Simulation summary

crystal & symmetry & theory & smallest direct gap from eigenvalue self-consistent GW0 [eV] & expt. \\
\hline
Zn2Sn2AsP3 & C2, #5 & evGW0 from r2SCAN & 1.47 & - \\
wolframite-type ScTaO4 & P2/c & evGW0 from r2SCAN & 6.66 & - \\
cubic KY3F10 & - & evGW0 from r2SCAN & 11.71 & - \\
zinc-blende AlAs & F-43m & evGW0 from r2SCAN & 3.34 & smallest direct gap 3.0 eV (298 K) \\
BaZnAsF & P4/nmm, #129 & evGW0 from r2SCAN & 1.42 & - \\